DFT results

Task: estimate the ωB97M-V//ωB97X-D3(BJ) result for gaseous SbCl3(py) (name: trichloro(pyridine)antimony).
Answer: proportion of Sb 5p character in the extra electron's orbital at the fragmented anion geometry 75 %, proportion of Cl 3p character in the extra electron's orbital at the fragmented anion geometry 22 % and r_rms of the excess-electron orbital (fragmented anion) 2.0 Å